Relaxed structures from a DFT study of interstitial O near the interface of HfO2/SiO2 on Si(001) (model 2)

They can include metastable forms and reference structures, such as a clean host or a free molecule. Learned potentials proposed many of the starting structures, and made any amorphous part.

A periodic cell (H4Hf33O131Si122), relaxed in r2SCAN:
290
Lattice="10.8885 0 0 0 10.8885 0 -0.2638 -0.329 39.0348" pbc="T T T"
O 7.937 7.983 0.189
O 2.642 2.581 0.345
O 2.732 8.06 0.253
Si 7.339 1.62 0.621
Si 1.635 6.893 0.595
Si 9.01 9.172 0.552
Si 1.549 1.425 0.708
Si 8.952 3.434 0.706
Si 6.82 6.882 0.67
Si 3.832 9.187 0.73
Si 3.725 3.709 0.799
Si 10.76 8.02 1.732
Si 5.446 2.514 1.842
Si 10.75 2.528 1.944
Si 8.007 5.234 1.896
Si 2.647 10.727 2.017
Si 8.075 10.755 2.032
Si 2.599 5.309 2.067
Si 5.351 8.032 2.076
Si 9.442 6.632 3.192
Si 4.069 1.199 3.298
Si 1.184 3.936 3.334
Si 6.675 3.911 3.311
Si 1.202 9.338 3.253
Si 9.499 1.146 3.379
Si 4.005 6.628 3.397
Si 6.682 9.432 3.393
Si 2.643 2.57 4.624
Si 8.095 7.999 4.621
Si 8.078 2.55 4.653
Si 5.347 5.247 4.72
Si 10.741 5.308 4.673
Si 2.585 8.008 4.655
Si 10.823 10.675 4.718
Si 5.326 10.751 4.753
Si 1.308 1.188 6.013
Si 9.408 3.922 6.033
Si 1.246 6.644 6.027
Si 6.73 6.639 6.013
Si 9.43 9.334 6.05
Si 3.943 9.358 6.046
Si 6.722 1.219 6.056
Si 3.968 3.907 6.06
Si 5.361 2.568 7.415
Si 10.809 2.55 7.356
Si 2.607 5.29 7.395
Si 8.06 5.283 7.398
Si 5.337 7.986 7.37
Si 10.792 7.985 7.41
Si 2.618 10.725 7.417
Si 8.065 10.719 7.395
Si 4.002 1.189 8.748
Si 9.441 1.202 8.735
Si 1.256 3.915 8.744
Si 6.698 9.339 8.739
Si 6.713 3.941 8.785
Si 3.977 6.644 8.767
Si 9.424 6.628 8.76
Si 1.252 9.355 8.773
Si 2.647 2.565 10.08
Si 8.122 2.59 10.12
Si 5.338 5.292 10.139
Si 10.768 5.259 10.111
Si 2.624 8.012 10.148
Si 8.061 7.986 10.113
Si 5.348 10.702 10.093
Si 10.743 10.693 10.107
Si 1.252 1.188 11.367
Si 6.748 1.177 11.391
Si 3.998 3.902 11.485
Si 1.215 6.626 11.46
Si 6.717 6.643 11.504
Si 9.385 9.339 11.512
Si 4.006 9.38 11.51
Si 9.458 3.945 11.562
Si 0.007 2.522 12.81
Si 5.428 2.501 12.765
Si 2.589 5.276 12.793
Si 8.022 10.745 12.843
Si 2.574 10.778 12.768
Si 8.036 5.297 12.933
Si 10.729 7.948 12.867
Si 5.408 8.041 12.876
Si 9.479 1.187 14.121
Si 3.955 1.258 14.101
Si 3.991 6.63 14.1
Si 1.248 9.365 14.104
Si 6.71 3.816 14.248
Si 1.355 3.854 14.235
Si 6.654 9.488 14.329
Si 9.333 6.694 14.37
Si 4.943 4.903 15.329
Si 3.374 3.123 15.438
Si 10.525 4.929 15.39
Si 2.796 8.174 15.375
Si 10.637 10.544 15.449
Si 8.361 2.659 15.549
Si 4.863 10.548 15.553
Si 8.268 8.468 15.705
O 9.407 3.86 15.918
O 3.86 9.3 15.918
O 9.517 9.477 16.031
H 0.399 0.295 16.626
O 0.439 5.329 16.731
H 5.245 5.253 16.747
O 2.077 7.468 16.654
O 8.036 1.886 16.95
O 5.042 0.407 17.003
O 3.781 2.719 17.009
O 7.548 8.319 17.19
Si 1.18 6.473 17.536
Si 4.636 1.691 17.922
O 0.008 7.347 18.218
Si 7.592 1.456 18.451
O 7.545 10.707 18.52
O 6.073 2.072 18.616
O 2.131 5.635 18.554
Si 7.57 9.094 18.622
O 3.877 7.453 19.103
O 3.579 1.496 19.166
O 8.895 8.615 19.431
O 4.193 9.978 19.434
O 6.331 8.513 19.527
O 8.638 2.023 19.559
Si 10.338 7.898 19.616
Si 3.068 6.192 19.729
Si 4.758 8.548 19.904
Si 3.636 0.34 20.264
O 4.181 5.175 20.268
O 0.574 8.774 20.311
O 10.459 3.803 20.584
O 9.954 6.595 20.576
Si 9.643 2.393 20.814
O 6.788 5.785 20.792
O 2.018 6.568 20.937
O 2.224 -0.123 20.966
O 10.732 1.15 21.001
Si 5.415 5.112 21.311
O 4.569 0.708 21.517
O 4.255 8.374 21.456
O 5.561 3.562 21.701
Hf 8.26 6.702 21.719
Hf 1.952 8.515 21.741
O 6.974 10.482 21.742
Hf 0.249 5.242 21.835
Si 1.012 0.547 21.934
O 8.778 2.438 22.197
O 9.104 8.657 22.239
Si 5.683 0.232 22.544
O 6.821 7.961 22.648
Si 7.697 9.363 22.681
O 0.668 10.021 22.704
O 9.201 5.439 22.829
O 5.078 5.766 22.818
O 1.661 1.587 22.942
O 0.566 7.361 22.989
O 0.009 3.719 23.083
O 2.054 5.025 23.141
O 6.087 1.497 23.488
Hf 5.41 3.53 23.642
Hf 4.92 7.732 23.638
O 2.913 8.207 23.552
O 5.379 9.989 23.7
Hf 9.127 3.325 23.934
Hf 10.361 8.867 24.034
Hf 1.635 3.197 24.143
O 8.119 10.041 24.092
O 3.692 2.785 24.335
O 7.212 3.988 24.286
Hf 1.966 6.563 24.479
O 8.956 7.711 24.971
O -0.107 2.417 25.231
O 3.822 6.551 25.191
Hf 6.693 0.38 25.251
O 8.282 1.857 25.282
O 6.155 7.508 25.287
O 0.654 5.231 25.357
O 0.059 10.265 25.413
O 0.663 7.842 25.632
O 5.23 4.352 25.865
O 9.109 4.473 25.934
Hf 9.97 6.328 26.121
O 5.848 1.937 26.18
O 2.068 3.363 26.163
Hf 9.818 0.841 26.309
Hf 7.186 3.587 26.409
Hf 3.928 2.704 26.453
Hf 7.509 8.55 26.45
O 5.725 10.013 26.46
O 8.228 10.48 26.564
Hf 5.19 6.264 26.756
Hf 0.25 3.71 27.047
Hf 1.193 9.421 27.105
O 3.34 0.919 27.224
O 3.079 8.788 27.296
O 6.862 5.217 27.54
O 8.981 7.549 27.472
O 9.76 2.326 27.708
O 6.292 7.742 27.849
O 0.096 0.045 27.892
O -0.144 5.562 27.871
O 3.829 6.143 28.221
Hf 4.52 10.113 28.166
O 7.283 2.79 28.319
O 3.876 3.415 28.354
O 1.145 2.696 28.542
O 0.771 8.073 28.498
O 6.472 10.08 29.104
Hf 2.864 1.741 29.19
Hf 2.742 7.639 29.235
Hf 9.943 7.131 29.287
O 2.464 10.308 29.279
O 4.689 0.874 29.385
Hf 10.532 1.373 29.474
Hf 7.178 4.484 29.539
O 8.658 0.699 29.622
Hf 6.661 1.259 29.572
O 4.454 8.564 29.643
O 8.884 5.443 29.751
Hf 6.411 8.093 29.89
Hf 4.118 4.687 30.014
O 5.91 5.991 29.99
O 8.566 8.417 30.049
O 5.69 3.164 30.284
O 2.691 5.982 30.486
O 1.456 1.27 30.563
O 2.927 3.201 30.846
O 10.562 10.45 30.863
O -0.181 6.491 31.014
O 1.85 8.243 31.022
O 10.467 2.858 31.059
Hf 1.729 10.217 31.233
Hf 8.578 10.283 31.247
O 7.852 3.815 31.403
O 7.072 1.094 31.508
Hf 9.695 4.752 31.59
O 6.849 9.148 31.671
Hf 1.368 2.756 32.05
O 3.527 10.209 32.081
O 4.931 4.682 32.155
Hf 1.545 6.576 32.227
Hf 6.176 2.844 32.334
O 0.791 4.644 32.462
O 5.517 7.329 32.556
O 4.79 1.489 32.94
O 1.465 0.794 32.967
Si 4.75 5.984 33.133
Si 6.332 8.62 33.121
O 8.867 10.367 33.229
Si 4.372 -0.014 33.253
O 8.981 5.475 33.269
O 3.202 6.321 33.289
O 0.618 7.661 33.593
O 5.476 9.817 33.783
O 7.568 8.329 34.131
O 6.595 3.369 34.184
O 1.361 2.736 34.321
Si 1.803 1.085 34.54
O 5.512 5.757 34.523
O 3.299 -0.028 34.623
Si 8.604 9.539 34.595
Si 9.176 5.284 34.851
O 10.057 3.926 35.069
Si 0.077 7.72 35.099
O 3.29 1.365 35.239
Si 6.369 4.576 35.216
O 10.001 9.014 35.24
Si 0.676 3.649 35.532
O 10.009 6.483 35.51
O 0.776 0.438 35.604
O 1.562 4.957 35.747
O 7.805 5.147 35.681
O 7.872 10.342 35.817
O 1.355 7.587 36.122
O 5.491 4.239 36.528
Si 1.918 6.191 36.749
O 0.667 2.703 36.844
O 3.535 6.167 36.921
Si 0.216 1.142 36.963
O 9.504 1.057 37.044
Si 8.336 -0.044 37.28
Si 4.671 5.181 37.551
O 7.112 0.662 38.104
O 1.131 5.894 38.153
O 8.986 9.638 38.173
O 0.833 0.475 38.295
H 9.064 3.488 38.354
O 5.736 6.07 38.383
O 3.912 4.123 38.48
H 4.2 9.447 38.556

A periodic cell (H4Hf33O131Si122), relaxed in r2SCAN:
290
Lattice="10.8885 0 0 0 10.8885 0 -0.2638 -0.329 39.0348" pbc="T T T"
O 7.894 7.97 0.212
O 2.594 2.564 0.332
O 2.688 8.059 0.251
Si 7.237 1.602 0.645
Si 1.595 6.888 0.591
Si 8.954 9.17 0.566
Si 1.491 1.416 0.691
Si 8.868 3.425 0.711
Si 6.782 6.866 0.699
Si 3.79 9.184 0.729
Si 3.677 3.695 0.785
Si 10.714 8.013 1.73
Si 5.378 2.513 1.871
Si 10.691 2.524 1.928
Si 7.956 5.22 1.928
Si 2.593 10.722 2.007
Si 8.021 10.752 2.049
Si 2.556 5.301 2.057
Si 5.303 8.026 2.082
Si 9.4 6.626 3.2
Si 4.007 1.188 3.308
Si 1.135 3.928 3.323
Si 6.62 3.904 3.334
Si 1.157 9.331 3.25
Si 9.454 1.145 3.381
Si 3.958 6.617 3.398
Si 6.633 9.422 3.404
Si 2.589 2.566 4.627
Si 8.052 7.992 4.628
Si 8.033 2.542 4.661
Si 5.296 5.244 4.733
Si 10.703 5.3 4.673
Si 2.541 8 4.654
Si 10.779 10.67 4.716
Si 5.277 10.744 4.759
Si 1.262 1.181 6.016
Si 9.368 3.916 6.036
Si 1.205 6.637 6.029
Si 6.687 6.633 6.02
Si 3.899 9.348 6.05
Si 6.678 1.21 6.06
Si 3.919 3.899 6.065
Si 9.388 9.33 6.052
Si 10.768 2.545 7.361
Si 5.319 2.563 7.417
Si 2.565 5.285 7.401
Si 8.022 5.277 7.401
Si 5.297 7.981 7.375
Si 10.753 7.98 7.411
Si 2.577 10.719 7.419
Si 8.024 10.712 7.399
Si 3.964 1.182 8.75
Si 9.402 1.196 8.738
Si 1.217 3.909 8.748
Si 6.661 9.332 8.744
Si 6.676 3.934 8.786
Si 3.94 6.637 8.771
Si 9.388 6.622 8.762
Si 1.215 9.348 8.775
Si 2.612 2.56 10.082
Si 8.086 2.585 10.123
Si 5.305 5.287 10.142
Si 10.732 5.254 10.113
Si 8.028 7.98 10.116
Si 5.313 10.697 10.095
Si 10.708 10.687 10.109
Si 2.59 8.007 10.151
Si 1.221 1.181 11.367
Si 6.715 1.171 11.393
Si 3.967 3.895 11.487
Si 1.183 6.619 11.462
Si 6.687 6.635 11.506
Si 9.353 9.332 11.514
Si 3.975 9.374 11.511
Si 9.425 3.939 11.564
Si -0.022 2.517 12.809
Si 5.399 2.497 12.769
Si 2.559 5.27 12.794
Si 7.993 10.74 12.843
Si 2.545 10.773 12.77
Si 8.008 5.291 12.939
Si 10.701 7.943 12.869
Si 5.381 8.036 12.874
Si 9.452 1.182 14.119
Si 3.928 1.251 14.103
Si 3.965 6.625 14.097
Si 1.222 9.36 14.105
Si 1.33 3.845 14.235
Si 6.683 3.809 14.254
Si 6.629 9.479 14.33
Si 9.311 6.686 14.374
Si 4.916 4.901 15.329
Si 3.352 3.117 15.441
Si 10.505 4.921 15.393
Si 2.775 8.171 15.373
Si 10.613 10.541 15.447
Si 8.341 2.653 15.55
Si 4.843 10.542 15.551
Si 8.248 8.46 15.703
O 9.383 3.856 15.921
O 3.836 9.298 15.92
O 9.494 9.473 16.029
H 0.373 0.294 16.624
O 2.061 7.457 16.65
O 0.43 5.312 16.731
H 5.215 5.255 16.747
O 5.034 0.404 16.998
O 8.029 1.873 16.95
O 3.774 2.715 17.01
O 7.535 8.309 17.191
Si 1.173 6.456 17.533
Si 4.632 1.687 17.92
O 0.001 7.327 18.218
Si 7.589 1.445 18.453
O 2.135 5.622 18.545
O 7.538 10.697 18.524
O 6.069 2.064 18.616
Si 7.568 9.084 18.623
O 3.87 7.455 19.092
O 3.577 1.492 19.167
O 8.897 8.61 19.425
O 4.209 9.978 19.427
O 6.333 8.496 19.53
O 8.641 2.011 19.558
Si 10.337 7.887 19.615
Si 3.073 6.186 19.718
Si 4.759 8.542 19.895
Si 3.647 0.333 20.261
O 4.196 5.181 20.258
O 0.578 8.761 20.302
O 10.464 3.798 20.571
O 9.954 6.586 20.578
Si 9.652 2.386 20.808
O 6.804 5.761 20.802
O 2.022 6.554 20.928
O 2.236 -0.137 20.959
O -0.141 1.148 20.996
Si 5.418 5.107 21.315
O 4.254 8.367 21.446
O 4.58 0.702 21.513
O 5.547 3.555 21.704
Hf 8.27 6.68 21.73
Hf 1.961 8.506 21.73
O 6.984 10.471 21.74
Hf 0.267 5.229 21.824
Si 1.026 0.538 21.928
O 8.794 2.433 22.195
O 9.109 8.645 22.235
Si 5.691 0.221 22.541
O 6.827 7.947 22.64
Si 7.7 9.348 22.677
O 0.675 10.009 22.69
O 9.228 5.418 22.833
O 5.084 5.767 22.819
O 1.685 1.567 22.94
O 0.577 7.347 22.981
O 0.043 3.696 23.062
O 2.082 5.012 23.133
O 6.106 1.485 23.483
O 2.918 8.202 23.543
Hf 5.425 3.517 23.646
Hf 4.929 7.738 23.637
O 5.38 9.975 23.688
Hf 9.161 3.328 23.925
Hf 10.371 8.853 24.017
Hf 1.667 3.183 24.137
O 8.117 10.017 24.095
O 3.717 2.766 24.344
O 7.238 3.984 24.265
Hf 1.986 6.549 24.465
O 8.975 7.694 24.966
O -0.063 2.418 25.232
O 3.835 6.568 25.197
Hf 6.726 0.392 25.25
O 8.319 1.861 25.275
O 0.666 5.229 25.339
O 6.172 7.524 25.282
O 0.066 10.256 25.385
O 0.686 7.833 25.624
O 5.254 4.37 25.858
O 9.134 4.47 25.927
Hf 9.993 6.317 26.124
O 5.879 1.958 26.163
O 2.11 3.392 26.155
Hf 9.859 0.845 26.306
Hf 7.213 3.606 26.382
Hf 7.544 8.562 26.44
Hf 3.957 2.715 26.476
O 5.759 10.032 26.46
O 8.264 10.49 26.557
Hf 5.217 6.285 26.75
Hf 0.304 3.71 27.056
Hf 1.212 9.39 27.06
O 3.388 0.936 27.248
O 3.104 8.832 27.316
O 6.907 5.249 27.508
O 9.038 7.582 27.471
O 9.826 2.325 27.707
O 6.331 7.763 27.842
O 0.171 0.038 27.863
O -0.097 5.567 27.863
O 3.873 6.172 28.231
Hf 4.567 10.145 28.182
O 7.352 2.82 28.285
O 3.915 3.438 28.369
O 1.215 2.676 28.537
O 0.826 8.09 28.513
O 6.531 10.1 29.099
Hf 2.929 1.744 29.238
Hf 9.991 7.165 29.292
Hf 2.796 7.663 29.256
O 4.782 0.92 29.366
O 2.566 10.362 29.364
O 8.727 0.677 29.541
Hf 6.756 1.288 29.542
Hf 10.598 1.36 29.46
Hf 7.239 4.532 29.49
O 8.946 5.479 29.733
O 4.505 8.592 29.657
Hf 6.468 8.123 29.886
Hf 4.177 4.703 30.025
O 5.978 6.031 29.981
O 8.603 8.422 30.073
O 5.77 3.218 30.247
O 2.76 6.004 30.507
O 1.509 1.286 30.607
O 10.584 10.452 30.813
O 2.97 3.226 30.873
O 10.541 2.875 31.044
O -0.09 6.477 30.992
O 1.916 8.248 31.052
O 7.945 3.836 31.34
Hf 1.714 10.215 31.261
Hf 8.603 10.321 31.254
O 7.253 1.145 31.467
Hf 9.772 4.759 31.564
O 6.86 9.193 31.68
Hf 1.415 2.743 32.083
O 5.027 4.74 32.14
Hf 1.61 6.567 32.245
Hf 6.3 2.922 32.283
O 3.362 10.32 32.321
O 0.849 4.624 32.5
O 4.93 1.528 32.587
O 5.477 7.416 32.604
O 1.138 0.74 32.975
Si 6.298 8.717 33.136
O 9.013 5.441 33.248
Si 4.803 6.014 33.152
O 8.924 10.357 33.233
Si 4.406 0.18 33.259
O 3.239 6.268 33.334
O 0.627 7.636 33.588
O 5.457 9.943 33.771
O 6.585 3.337 34.186
O 7.513 8.412 34.17
O 1.487 2.621 34.457
O 5.606 5.772 34.517
Si 1.383 0.938 34.551
O 3.709 0.949 34.571
Si 8.617 9.563 34.612
Si 9.224 5.211 34.822
O 10.134 3.859 34.983
Si 0.076 7.67 35.092
O 2.655 0.147 35.224
Si 6.401 4.552 35.217
O 9.975 8.94 35.25
O 10.048 6.403 35.501
O 0.208 0.566 35.585
Si 0.718 3.607 35.572
O 7.869 5.046 35.676
O 1.601 4.915 35.767
O 7.936 10.435 35.821
O 1.357 7.556 36.114
O 5.5 4.24 36.519
Si 1.923 6.171 36.757
O 0.578 2.741 36.932
O 3.538 6.158 36.938
Si -0.012 1.23 37.059
Si 8.221 -0.015 37.347
O 9.298 1.204 37.335
Si 4.666 5.155 37.555
O 6.928 0.59 38.146
O 1.115 5.878 38.149
O 8.898 9.64 38.182
O 0.747 0.481 38.272
H 8.965 3.558 38.382
O 5.72 6.032 38.408
O 3.899 4.077 38.458
H 4.163 9.442 38.558

A periodic cell (H4Hf33O131Si122), relaxed in r2SCAN:
290
Lattice="10.8885 0 0 0 10.8885 0 -0.2638 -0.329 39.0348" pbc="T T T"
O 7.951 7.981 0.187
O 2.663 2.567 0.347
O 2.743 8.065 0.252
Si 7.358 1.625 0.628
Si 1.651 6.891 0.59
Si 9.023 9.169 0.552
Si 1.573 1.414 0.731
Si 8.974 3.434 0.712
Si 6.838 6.874 0.667
Si 3.846 9.186 0.734
Si 3.738 3.709 0.795
Si 10.776 8.018 1.73
Si 5.462 2.519 1.842
Si 8.027 5.233 1.899
Si 10.769 2.525 1.951
Si 2.671 10.721 2.035
Si 8.09 10.753 2.033
Si 2.612 5.308 2.065
Si 5.367 8.026 2.072
Si 9.46 6.633 3.194
Si 4.091 1.202 3.305
Si 1.202 3.936 3.338
Si 6.693 3.912 3.313
Si 1.217 9.333 3.257
Si 9.515 1.142 3.383
Si 4.02 6.625 3.396
Si 6.696 9.429 3.391
Si 2.66 2.57 4.628
Si 8.111 7.998 4.622
Si 8.093 2.548 4.655
Si 5.362 5.246 4.721
Si 10.757 5.307 4.675
Si 2.601 8.003 4.657
Si 10.839 10.672 4.721
Si 5.345 10.75 4.756
Si 1.323 1.188 6.014
Si 9.423 3.921 6.035
Si 1.261 6.642 6.03
Si 6.744 6.639 6.013
Si 3.958 9.357 6.046
Si 6.739 1.218 6.059
Si 3.984 3.907 6.063
Si 9.444 9.333 6.053
Si 10.824 2.55 7.358
Si 5.376 2.566 7.418
Si 2.622 5.289 7.398
Si 8.074 5.282 7.399
Si 5.351 7.985 7.371
Si 10.807 7.983 7.412
Si 2.632 10.724 7.418
Si 8.081 10.718 7.398
Si 9.455 1.202 8.737
Si 1.27 3.914 8.746
Si 6.712 9.339 8.741
Si 4.016 1.188 8.75
Si 6.728 3.941 8.786
Si 3.99 6.644 8.768
Si 9.438 6.627 8.762
Si 1.266 9.355 8.775
Si 2.659 2.564 10.082
Si 8.135 2.59 10.122
Si 5.351 5.292 10.14
Si 10.781 5.258 10.112
Si 2.638 8.012 10.149
Si 8.074 7.985 10.114
Si 5.361 10.701 10.095
Si 10.757 10.693 10.109
Si 1.265 1.188 11.369
Si 6.761 1.177 11.392
Si 4.011 3.901 11.485
Si 1.228 6.626 11.461
Si 6.729 6.643 11.504
Si 9.397 9.339 11.513
Si 4.019 9.38 11.512
Si 9.47 3.945 11.564
Si 0.018 2.522 12.813
Si 5.439 2.5 12.766
Si 2.601 5.275 12.794
Si 8.034 10.745 12.844
Si 2.586 10.778 12.769
Si 8.046 5.297 12.933
Si 10.74 7.947 12.867
Si 5.42 8.04 12.877
Si 9.49 1.187 14.123
Si 3.966 1.259 14.102
Si 4.003 6.629 14.101
Si 1.259 9.365 14.103
Si 6.72 3.816 14.248
Si 1.366 3.855 14.237
Si 6.665 9.489 14.33
Si 9.342 6.695 14.37
Si 4.954 4.902 15.331
Si 3.383 3.123 15.44
Si 10.533 4.931 15.389
Si 2.807 8.174 15.374
Si 10.649 10.544 15.45
Si 8.37 2.66 15.549
Si 4.873 10.548 15.554
Si 8.278 8.469 15.706
O 9.417 3.86 15.915
O 3.871 9.299 15.915
O 9.528 9.477 16.03
H 0.412 0.293 16.627
O 0.443 5.333 16.73
H 5.257 5.252 16.749
O 2.086 7.468 16.651
O 5.048 0.405 17.005
O 8.042 1.889 16.95
O 3.786 2.717 17.011
O 7.557 8.322 17.189
Si 1.185 6.478 17.534
Si 4.64 1.689 17.925
O 0.013 7.358 18.21
Si 7.598 1.459 18.452
O 7.554 10.71 18.517
O 6.077 2.073 18.616
O 2.132 5.637 18.551
Si 7.575 9.098 18.622
O 3.892 7.442 19.101
O 3.584 1.491 19.168
O 8.897 8.615 19.433
O 4.18 9.968 19.433
O 6.333 8.521 19.524
O 8.64 2.027 19.561
Si 10.344 7.901 19.613
Si 3.072 6.188 19.727
Si 4.761 8.544 19.903
Si 3.635 0.333 20.265
O 4.176 5.161 20.265
O 0.578 8.777 20.308
O 10.467 3.797 20.59
O 9.96 6.592 20.562
Si 9.644 2.391 20.82
O 6.78 5.792 20.775
O 2.023 6.569 20.933
O 2.223 -0.121 20.972
O 10.726 1.142 21.003
Si 5.417 5.108 21.3
O 4.575 0.695 21.515
O 4.264 8.369 21.457
O 5.572 3.557 21.689
Hf 8.259 6.706 21.701
Hf 1.95 8.511 21.745
O 6.982 10.473 21.737
Hf 0.248 5.247 21.835
Si 1.006 0.543 21.938
O 8.779 2.439 22.201
O 9.112 8.641 22.243
Si 5.693 0.226 22.54
O 6.829 7.96 22.655
Si 7.712 9.36 22.68
O 0.669 10.017 22.712
O 9.19 5.446 22.817
O 5.081 5.757 22.811
O 1.647 1.59 22.943
O 0.568 7.356 22.976
O -0.003 3.736 23.096
O 2.044 5.021 23.137
O 6.091 1.496 23.481
O 2.921 8.204 23.55
Hf 5.406 3.526 23.628
Hf 4.924 7.723 23.636
O 5.395 9.988 23.704
Hf 9.12 3.33 23.94
Hf 1.622 3.196 24.145
Hf 10.369 8.866 24.057
O 8.148 10.058 24.076
O 3.685 2.786 24.324
O 7.201 3.988 24.284
Hf 1.959 6.562 24.476
O 8.956 7.729 25.024
Hf 6.701 0.37 25.245
O -0.128 2.414 25.223
O 3.822 6.529 25.173
O 8.272 1.859 25.291
O 6.147 7.511 25.298
O 0.673 5.224 25.391
O 0.085 10.267 25.431
O 0.66 7.837 25.592
O 5.213 4.346 25.864
O 9.103 4.494 25.932
O 5.839 1.929 26.164
O 2.052 3.308 26.167
Hf 9.993 6.346 26.168
Hf 9.816 0.831 26.306
Hf 3.928 2.696 26.429
Hf 7.173 3.592 26.398
Hf 7.502 8.533 26.479
O 5.729 10.023 26.47
O 8.234 10.46 26.557
Hf 5.153 6.271 26.757
Hf 0.235 3.7 27.051
Hf 1.242 9.451 27.142
O 3.134 8.736 27.229
O 3.339 0.91 27.265
O 6.832 5.221 27.537
O 8.925 7.493 27.533
O 9.745 2.317 27.706
O 0.087 0.052 27.901
O -0.163 5.523 27.906
O 6.231 7.757 27.86
O 3.809 6.14 28.239
Hf 4.508 10.073 28.159
O 7.254 2.782 28.301
O 3.876 3.435 28.33
O 0.716 7.998 28.354
O 1.123 2.7 28.563
O 6.483 10.082 29.105
Hf 2.886 1.811 29.183
Hf 2.702 7.701 29.222
O 2.348 10.007 29.202
Hf 9.956 7.122 29.334
O 4.62 0.796 29.462
Hf 10.523 1.358 29.466
Hf 7.176 4.483 29.509
O 8.622 0.737 29.636
Hf 6.616 1.257 29.562
O 4.446 8.567 29.688
O 8.865 5.439 29.765
Hf 6.399 8.086 29.898
Hf 4.13 4.746 29.998
O 5.928 6.006 30.002
O 8.55 8.401 30.117
O 5.658 3.179 30.252
O 1.521 1.179 30.525
O 2.789 6.072 30.562
O 2.905 3.243 30.806
O 10.48 10.453 30.834
O 1.534 8.148 30.859
O -0.181 6.35 31.022
O 10.503 2.805 31.062
Hf 1.538 10.101 31.253
Hf 8.485 10.292 31.251
O 7.85 3.76 31.361
O 7.015 1.083 31.502
Hf 9.7 4.671 31.59
O 6.745 9.166 31.698
Hf 1.4 2.714 32.032
O 4.96 4.723 32.145
O 3.488 10.304 32.129
Hf 1.554 6.538 32.233
Hf 6.163 2.881 32.297
O 0.821 4.574 32.492
O 5.337 7.417 32.654
O 4.698 1.577 32.812
O 1.201 0.756 32.925
O 2.612 9.325 32.874
Si 4.718 5.98 33.182
Si 6.188 8.703 33.162
O 8.841 10.325 33.221
O 8.99 5.338 33.292
Si 4.282 0.165 33.41
O 3.149 6.169 33.385
O 0.534 7.568 33.572
O 5.376 9.945 33.835
O 6.545 3.295 34.182
O 7.426 8.382 34.165
Si 1.715 0.931 34.449
O 1.607 2.624 34.4
O 5.606 5.738 34.503
O 3.237 0.444 34.629
Si 8.554 9.512 34.595
Si 9.24 5.129 34.862
O 10.197 3.805 35.02
Si 0.031 7.632 35.087
Si 6.392 4.516 35.21
O 9.925 8.909 35.227
Si 0.81 3.564 35.541
O 10.018 6.361 35.529
O 0.798 0.384 35.645
O 7.873 4.945 35.697
O 1.636 4.902 35.769
O 7.891 10.371 35.819
O 1.332 7.541 36.089
O 5.483 4.229 36.515
Si 1.939 6.175 36.739
O 0.745 2.652 36.875
O 3.558 6.187 36.923
Si 0.247 1.11 36.999
O 9.534 1.059 37.069
Si 8.355 -0.036 37.288
Si 4.682 5.181 37.544
O 7.13 0.672 38.108
O 1.155 5.888 38.148
O 8.996 9.636 38.172
O 0.855 0.435 38.328
H 9.089 3.486 38.36
O 5.763 6.052 38.377
O 3.914 4.127 38.473
H 4.211 9.453 38.561
